DFT results

| formula | system | theory | remark | result |
|---|---|---|---|---|
| perovskite-type SrHfO3 with 2 N and 1 vacancy, both on the O sublattice, per 8 formula units | lowest arrangement found, stress-free, space group P1, pseudocubic axes a ≤ b ≤ c, single domain at 0 K and fixed strain | DFT (LDA) | not checked against measurements | permittivity between fields of ±1 MV/cm (along b) 28.6; polarization induced by 1 MV/cm (along b, in the stiffer sense) 2.44 μC/cm²; energy density stored at 1 MV/cm (along b, in the stiffer sense) 1.22 J/cm³; polarization induced by 1 MV/cm (along b, in the softer sense) 2.45 μC/cm²; energy density stored at 1 MV/cm (along b, in the softer sense) 1.22 J/cm³ |
| Sr5Ti4O13 member of the Ruddlesden-Popper homologous series | (001) film clamped to the lattice of SrRuO3, space group Cc, the ideal Ruddlesden-Popper cell's axes a ≤ b, single domain at 0 K and fixed strain | DFT-PBEsol | the same calculation in r2SCAN+rVV10 missed its lab check; functionals disagree on whether it's polar; the cell is polar, so this may be a frozen ferroelectric's response; its symmetry isn't settled | permittivity between fields of ±1 MV/cm (normal to the film) 48.8; polarization induced by 1 MV/cm (normal to the film, in the stiffer sense) 4.19 μC/cm²; energy density stored at 1 MV/cm (normal to the film, in the stiffer sense) 2.09 J/cm³ |
| rutile TiO2 | (111) film strained 50% of the way to the lattice of RhO2, space group Imma, the ideal rutile cell's axes a ≤ b, single domain at 0 K and fixed strain | DFT-PBEsol | the same calculation in r2SCAN+rVV10 missed its lab check; undoped rutile TiO2 comes out much too soft | permittivity between fields of ±1 MV/cm (normal to the film) 349; polarization induced by 1 MV/cm (normal to the film) 30.85 μC/cm²; energy density stored at 1 MV/cm (normal to the film) 12.90 J/cm³ |
| rutile TiO2 with 1 Si for Ti in 8 formula units | (110) film at +2% biaxial strain, space group P1, the ideal rutile cell's axes a ≤ b, single domain at 0 K and fixed strain | DFT (LDA) | the same calculation in r2SCAN+rVV10 missed its lab check; functionals disagree on how polar it is; for one orientation of the dopants; seems to include a switch that may be irreversible; the cell is polar, so this may be a frozen ferroelectric's response; undoped rutile TiO2 comes out much too soft | permittivity between fields of ±1 MV/cm (normal to the film) 183; polarization induced by 1 MV/cm (normal to the film, in the stiffer sense) 15.45 μC/cm²; energy density stored at 1 MV/cm (normal to the film, in the stiffer sense) 3.52 J/cm³ |
| perovskite cell of 8 SrTiO3 units with 5 of its strontium atoms replaced by barium | one quasi-random cell, stress-free, space group Cm, pseudocubic axes a ≤ b ≤ c, single domain at 0 K and fixed strain | DFT (LDA) | the same calculation in r2SCAN+rVV10 missed its lab check; seems to include a switch that may be irreversible; the cell is polar, so this may be a frozen ferroelectric's response; omits the quantum motion that keeps real SrTiO3 non-polar | permittivity between fields of ±1 MV/cm (along a) 243; polarization induced by 1 MV/cm (along a, in the stiffer sense) 9.29 μC/cm²; energy density stored at 1 MV/cm (along a, in the stiffer sense) 3.85 J/cm³; polarization induced by 1 MV/cm (along a, in the softer sense) 33.54 μC/cm²; energy density stored at 1 MV/cm (along a, in the softer sense) 4.10 J/cm³ |
| rutile modification of TiO2 | (110) film at +0.5% biaxial strain, space group Imma, the ideal rutile cell's axes a ≤ b, single domain at 0 K and fixed strain | r2SCAN+rVV10 with PBEsol's Born charges and ε∞ | this method missed its lab check; its symmetry isn't settled; undoped rutile TiO2 comes out much too soft | permittivity between fields of ±1 MV/cm (normal to the film) 171; polarization induced by 1 MV/cm (normal to the film) 15.06 μC/cm²; energy density stored at 1 MV/cm (normal to the film) 6.69 J/cm³ |
| rutile (001) TiO2/SiO2 SL | 2 and 1 cation planes in turn, stress-free, space group P21/c, the ideal rutile cell's axes a ≤ b, single domain at 0 K and fixed strain | DFT (LDA) | the same calculation in r2SCAN+rVV10 missed its lab check; undoped rutile TiO2 comes out much too soft | permittivity between fields of ±1 MV/cm (normal to the layers) 53.1; polarization induced by 1 MV/cm (normal to the layers) 4.61 μC/cm²; energy density stored at 1 MV/cm (normal to the layers) 2.31 J/cm³ |
| anatase TiO2/SnO2 (001) superlattice | 2 and 2 cation planes in turn, stress-free, space group Pmma, the ideal anatase cell's axes a ≤ b, single domain at 0 K and fixed strain | DFT-PBEsol | the same calculation in r2SCAN+rVV10 missed its lab check | permittivity between fields of ±1 MV/cm (normal to the layers) 13.9; polarization induced by 1 MV/cm (normal to the layers) 1.15 μC/cm²; energy density stored at 1 MV/cm (normal to the layers) 0.57 J/cm³ |
| perovskite SrTiO3 with 1 Ga for Ti and 1 Ta for Ti in 4 formula units | lowest arrangement found, stress-free, space group P4, pseudocubic axes a ≤ b ≤ c, single domain at 0 K and fixed strain | DFT-PBEsol | the same calculation in r2SCAN+rVV10 missed its lab check; functionals disagree on whether it's polar; the cell is polar, so this may be a frozen ferroelectric's response; omits the quantum motion that keeps real SrTiO3 non-polar | permittivity between fields of ±1 MV/cm (along b) 81.9; polarization induced by 1 MV/cm (along b) 7.16 μC/cm²; energy density stored at 1 MV/cm (along b) 3.39 J/cm³ |
| TiO2:In,Ta (rutile, 4 In_Ti + 4 Ta_Ti in 8 f.u.) | lowest arrangement found, stress-free, space group P-421m, the ideal rutile cell's axes a ≤ b, single domain at 0 K and fixed strain | DFT-PBEsol | the same calculation in r2SCAN+rVV10 missed its lab check; undoped rutile TiO2 comes out much too soft | permittivity between fields of ±1 MV/cm (along b) 33.5; polarization induced by 1 MV/cm (along b) 2.88 μC/cm²; energy density stored at 1 MV/cm (along b) 1.44 J/cm³ |
| anatase-type TiO2 doped with 1 Ti-site W and 2 O-site N per 8 formula units | lowest arrangement found, stress-free, space group Cm, the ideal anatase cell's axes a ≤ b, single domain at 0 K and fixed strain | r2SCAN+rVV10 with PBEsol's Born charges and ε∞ | this method missed its lab check | permittivity between fields of ±1 MV/cm (along b) 56.4; polarization induced by 1 MV/cm (along b, in the stiffer sense) 4.64 μC/cm²; energy density stored at 1 MV/cm (along b, in the stiffer sense) 2.27 J/cm³; polarization induced by 1 MV/cm (along b, in the softer sense) 5.18 μC/cm²; energy density stored at 1 MV/cm (along b, in the softer sense) 2.63 J/cm³ |
| anatase TiO2 with 1 Lu for Ti and 1 interstitial H in 8 formula units | lowest arrangement found, stress-free, space group Cm, the ideal anatase cell's axes a ≤ b, single domain at 0 K and fixed strain | r2SCAN+rVV10 with PBEsol's Born charges and ε∞ | this method missed its lab check; the cell is polar, so this may be a frozen ferroelectric's response | permittivity between fields of ±1 MV/cm (along b) 65.2; polarization induced by 1 MV/cm (along b, in the stiffer sense) 5.46 μC/cm²; energy density stored at 1 MV/cm (along b, in the stiffer sense) 2.53 J/cm³; polarization induced by 1 MV/cm (along b, in the softer sense) 5.91 μC/cm²; energy density stored at 1 MV/cm (along b, in the softer sense) 2.76 J/cm³ |
| a (110) superlattice of rock-salt MgO and BeO | 3 and 1 cation planes in turn, stress-free, space group Pm, pseudocubic axes a ≤ b, single domain at 0 K and fixed strain | r2SCAN+rVV10 with PBEsol's Born charges and ε∞ | not checked against measurements; r2SCAN+rVV10 misses the rise in permittivity seen in real (Be,Mg)O films | permittivity between fields of ±1 MV/cm (normal to the layers) 8.09; polarization induced by 1 MV/cm (normal to the layers) 0.63 μC/cm²; energy density stored at 1 MV/cm (normal to the layers) 0.31 J/cm³ |
| perovskite cell of 4 SrTiO3 units with 3 of its strontium atoms replaced by barium | lowest arrangement found, (111) film at +2% biaxial strain, space group Pm, pseudocubic axes a ≤ b ≤ c, single domain at 0 K and fixed strain | r2SCAN+rVV10 with PBEsol's Born charges and ε∞ | this method missed its lab check; for one orientation of the dopants; the cell is polar, so this may be a frozen ferroelectric's response; omits the quantum motion that keeps real SrTiO3 non-polar | permittivity between fields of ±1 MV/cm (normal to the film) 42.0; polarization induced by 1 MV/cm (normal to the film, in the stiffer sense) 3.61 μC/cm²; energy density stored at 1 MV/cm (normal to the film, in the stiffer sense) 1.81 J/cm³ |
| rutile cell of 8 TiO2 formula units with 2 Ti replaced with Al and 1 O atom removed | lowest arrangement found, (110) film at -2% biaxial strain, space group Cm, the ideal rutile cell's axes a ≤ b, single domain at 0 K and fixed strain | DFT (LDA) | the same calculation in r2SCAN+rVV10 missed its lab check; undoped rutile TiO2 comes out much too soft | permittivity between fields of ±1 MV/cm (normal to the film) 25.0; polarization induced by 1 MV/cm (normal to the film, in the stiffer sense) 2.06 μC/cm²; energy density stored at 1 MV/cm (normal to the film, in the stiffer sense) 1.01 J/cm³ |
| perovskite SrTiO3/BaTiO3 (111) superlattice | 1 and 1 cation planes in turn, stress-free, space group R3m, pseudocubic axes a ≤ b ≤ c, single domain at 0 K and fixed strain | DFT-PBEsol | the same calculation in r2SCAN+rVV10 missed its lab check; the cell is polar, so this may be a frozen ferroelectric's response; omits the quantum motion that keeps real SrTiO3 non-polar | permittivity between fields of ±1 MV/cm (normal to the layers) 68.4; polarization induced by 1 MV/cm (normal to the layers, in the stiffer sense) 4.69 μC/cm²; energy density stored at 1 MV/cm (normal to the layers, in the stiffer sense) 2.20 J/cm³; polarization induced by 1 MV/cm (normal to the layers, in the softer sense) 7.25 μC/cm²; energy density stored at 1 MV/cm (normal to the layers, in the softer sense) 4.00 J/cm³ |
| rutile (100) TiO2/GeO2 SL | 5 and 1 cation planes in turn, stress-free, space group P2/m, the ideal rutile cell's axes, single domain at 0 K and fixed strain | DFT-PBEsol | the same calculation in r2SCAN+rVV10 missed its lab check; undoped rutile TiO2 comes out much too soft | permittivity between fields of ±1 MV/cm (normal to the layers) 77.8; polarization induced by 1 MV/cm (normal to the layers) 6.80 μC/cm²; energy density stored at 1 MV/cm (normal to the layers) 3.38 J/cm³ |
| rutile-phase TiO2 with 3 substitutional Te on the Ti sublattice per 8-formula-unit supercell | one quasi-random cell, stress-free, space group C2, the ideal rutile cell's axes a ≤ b, single domain at 0 K and fixed strain | DFT-PBEsol | the same calculation in r2SCAN+rVV10 missed its lab check; the cell is polar, so this may be a frozen ferroelectric's response; undoped rutile TiO2 comes out much too soft | permittivity between fields of ±1 MV/cm (along c) 91.3; polarization induced by 1 MV/cm (along c) 7.99 μC/cm²; energy density stored at 1 MV/cm (along c) 3.95 J/cm³ |
| perovskite cell of 8 BaTiO3 units with 4 of its titanium atoms replaced by tin | one quasi-random cell, stress-free, space group Cc, pseudocubic axes a ≤ b ≤ c, single domain at 0 K and fixed strain | DFT-PBEsol | the same calculation in r2SCAN+rVV10 missed its lab check; the cell is polar, so this may be a frozen ferroelectric's response | permittivity between fields of ±1 MV/cm (along a) 32.8; polarization induced by 1 MV/cm (along a, in the stiffer sense) 2.72 μC/cm²; energy density stored at 1 MV/cm (along a, in the stiffer sense) 1.35 J/cm³; polarization induced by 1 MV/cm (along a, in the softer sense) 2.91 μC/cm²; energy density stored at 1 MV/cm (along a, in the softer sense) 1.47 J/cm³ |
| anatase cell of 8 TiO2 units with 2 Al and 1 Mo occupying Ti positions | lowest arrangement found, stress-free, space group Cm, the ideal anatase cell's axes a ≤ b, single domain at 0 K and fixed strain | DFT (LDA) | the same calculation in r2SCAN+rVV10 missed its lab check | permittivity between fields of ±1 MV/cm (along b) 34.5; polarization induced by 1 MV/cm (along b, in the stiffer sense) 2.96 μC/cm²; energy density stored at 1 MV/cm (along b, in the stiffer sense) 1.47 J/cm³; polarization induced by 1 MV/cm (along b, in the softer sense) 2.97 μC/cm²; energy density stored at 1 MV/cm (along b, in the softer sense) 1.48 J/cm³ |
| perovskite SrTiO3 with 1 Hf for Ti in 4 formula units | (111) film at 0% biaxial strain, space group P1, pseudocubic axes a ≤ b ≤ c, single domain at 0 K and fixed strain | r2SCAN+rVV10 with PBEsol's Born charges and ε∞ | this method missed its lab check; for one orientation of the dopants; seems to include a switch that may be irreversible; the cell is polar, so this may be a frozen ferroelectric's response; omits the quantum motion that keeps real SrTiO3 non-polar | permittivity between fields of ±1 MV/cm (normal to the film) 154; polarization induced by 1 MV/cm (normal to the film, in the stiffer sense) 6.85 μC/cm²; energy density stored at 1 MV/cm (normal to the film, in the stiffer sense) 3.20 J/cm³ |
| anatase TiO2 with 1 Zr for Ti in 8 formula units | (001) film at -2% biaxial strain, space group P1, the ideal anatase cell's axes a ≤ b, single domain at 0 K and fixed strain | r2SCAN+rVV10 with PBEsol's Born charges and ε∞ | this method missed its lab check | permittivity between fields of ±1 MV/cm (normal to the film) 25.8; polarization induced by 1 MV/cm (normal to the film, in the stiffer sense) 2.20 μC/cm²; energy density stored at 1 MV/cm (normal to the film, in the stiffer sense) 1.09 J/cm³ |
| Sc-doped rutile TiO2 with 1 Sc replacing Ti and 1 interstitial Li per 8 formula units | lowest arrangement found, stress-free, space group P1, the ideal rutile cell's axes a ≤ b, single domain at 0 K and fixed strain | r2SCAN+rVV10 with PBEsol's Born charges and ε∞ | this method missed its lab check; functionals disagree on whether it's polar; seems to include a switch that may be irreversible; the cell is polar, so this may be a frozen ferroelectric's response; undoped rutile TiO2 comes out much too soft | permittivity between fields of ±1 MV/cm (along c) 148; polarization induced by 1 MV/cm (along c, in the stiffer sense) 10.48 μC/cm²; energy density stored at 1 MV/cm (along c, in the stiffer sense) 4.97 J/cm³; polarization induced by 1 MV/cm (along c, in the softer sense) 15.48 μC/cm²; energy density stored at 1 MV/cm (along c, in the softer sense) 4.94 J/cm³ |
| a (110) superlattice of perovskite SrTiO3 and BaTiO3 | 1 and 3 cation planes in turn, stress-free, space group Pm, pseudocubic axes a ≤ b, single domain at 0 K and fixed strain | r2SCAN+rVV10 with PBEsol's Born charges and ε∞ | this method missed its lab check; the cell is polar, so this may be a frozen ferroelectric's response; omits the quantum motion that keeps real SrTiO3 non-polar | permittivity between fields of ±1 MV/cm (normal to the layers) 80.7; polarization induced by 1 MV/cm (normal to the layers) 7.06 μC/cm²; energy density stored at 1 MV/cm (normal to the layers) 3.74 J/cm³ |
| perovskite CaTiO3 with 2 Al substituting for Ti and 1 O vacancy per 8 formula units | lowest arrangement found, stress-free, space group P1, pseudocubic axes a ≤ b ≤ c, single domain at 0 K and fixed strain | r2SCAN+rVV10 with PBEsol's Born charges and ε∞ | this method missed its lab check; the cell is polar, so this may be a frozen ferroelectric's response; r2SCAN+rVV10 overestimates undoped CaTiO3's permittivity | permittivity between fields of ±1 MV/cm (along c) 147; polarization induced by 1 MV/cm (along c, in the stiffer sense) 11.39 μC/cm²; energy density stored at 1 MV/cm (along c, in the stiffer sense) 4.61 J/cm³; polarization induced by 1 MV/cm (along c, in the softer sense) 14.42 μC/cm²; energy density stored at 1 MV/cm (along c, in the softer sense) 5.22 J/cm³ |
| a (110) superlattice of rutile TiO2 and SnO2 | 2 and 1 cation planes in turn, stress-free, space group P2/m, the ideal rutile cell's axes a ≤ b, single domain at 0 K and fixed strain | r2SCAN+rVV10 with PBEsol's Born charges and ε∞ | this method missed its lab check; the rutile cell can't hold a distortion that may lower it; undoped rutile TiO2 comes out much too soft | permittivity between fields of ±1 MV/cm (normal to the layers) 32.9; polarization induced by 1 MV/cm (normal to the layers) 2.83 μC/cm²; energy density stored at 1 MV/cm (normal to the layers) 1.41 J/cm³ |
| rutile (001) TiO2/GeO2 SL | 2 and 2 cation planes in turn, stress-free, space group P-421m, the ideal rutile cell's axes a ≤ b, single domain at 0 K and fixed strain | DFT (LDA) | the same calculation in r2SCAN+rVV10 missed its lab check; undoped rutile TiO2 comes out much too soft | permittivity between fields of ±1 MV/cm (normal to the layers) 29.2; polarization induced by 1 MV/cm (normal to the layers) 2.49 μC/cm²; energy density stored at 1 MV/cm (normal to the layers) 1.25 J/cm³ |
| anatase TiO2 supercell of 16 formula units with 1 Ti replaced by Be and 1 O vacancy | lowest arrangement found, stress-free, space group P1, the ideal anatase cell's axes a ≤ b, single domain at 0 K and fixed strain | r2SCAN+rVV10 with PBEsol's Born charges and ε∞ | this method missed its lab check; the cell is polar, so this may be a frozen ferroelectric's response | permittivity between fields of ±1 MV/cm (along b) 46.4; polarization induced by 1 MV/cm (along b, in the stiffer sense) 3.98 μC/cm²; energy density stored at 1 MV/cm (along b, in the stiffer sense) 1.97 J/cm³; polarization induced by 1 MV/cm (along b, in the softer sense) 4.06 μC/cm²; energy density stored at 1 MV/cm (along b, in the softer sense) 2.02 J/cm³ |
| perovskite SrTiO3/LaScO3 (111) superlattice | 3 and 1 cation planes in turn, stress-free, space group P1, pseudocubic axes a ≤ b ≤ c, single domain at 0 K and fixed strain | DFT (LDA) | the same calculation in r2SCAN+rVV10 missed its lab check; the cell is polar, so this may be a frozen ferroelectric's response; omits the quantum motion that keeps real SrTiO3 non-polar | permittivity between fields of ±1 MV/cm (normal to the layers) 79.6; polarization induced by 1 MV/cm (normal to the layers, in the stiffer sense) 6.62 μC/cm²; energy density stored at 1 MV/cm (normal to the layers, in the stiffer sense) 3.26 J/cm³; polarization induced by 1 MV/cm (normal to the layers, in the softer sense) 7.31 μC/cm²; energy density stored at 1 MV/cm (normal to the layers, in the softer sense) 3.72 J/cm³ |
| anatase cell of 12 TiO2 units with 2 Mg and 4 Ta occupying Ti positions | lowest arrangement found, stress-free, space group P-1, the ideal anatase cell's axes a ≤ b, single domain at 0 K and fixed strain | r2SCAN+rVV10 with PBEsol's Born charges and ε∞ | this method missed its lab check | permittivity between fields of ±1 MV/cm (along a) 43.9; polarization induced by 1 MV/cm (along a) 3.80 μC/cm²; energy density stored at 1 MV/cm (along a) 1.88 J/cm³ |
| perovskite compound KTaO3 | (001) film at -3% biaxial strain, space group P4mm, pseudocubic axes a ≤ b, single domain at 0 K and fixed strain | r2SCAN+rVV10 with PBEsol's Born charges and ε∞ | this method missed its lab check; functionals give different space groups; the soft mode is very sensitive to the pseudopotentials | permittivity between fields of ±1 MV/cm (normal to the film) 16.4; polarization induced by 1 MV/cm (normal to the film, in the stiffer sense) 1.33 μC/cm²; energy density stored at 1 MV/cm (normal to the film, in the stiffer sense) 0.65 J/cm³ |
| perovskite cell of 8 BaTiO3 units with 7 of its titanium atoms replaced by zirconium | one quasi-random cell, stress-free, space group P1, pseudocubic axes a ≤ b ≤ c, single domain at 0 K and fixed strain | r2SCAN+rVV10 with PBEsol's Born charges and ε∞ | not checked against measurements; functionals disagree on whether it's polar; seems to include a switch that may be irreversible; the cell is polar, so this may be a frozen ferroelectric's response; its symmetry isn't settled | permittivity between fields of ±1 MV/cm (along a) 99.4; polarization induced by 1 MV/cm (along a, in the stiffer sense) 5.90 μC/cm²; energy density stored at 1 MV/cm (along a, in the stiffer sense) 2.57 J/cm³; polarization induced by 1 MV/cm (along a, in the softer sense) 11.54 μC/cm²; energy density stored at 1 MV/cm (along a, in the softer sense) 2.57 J/cm³ |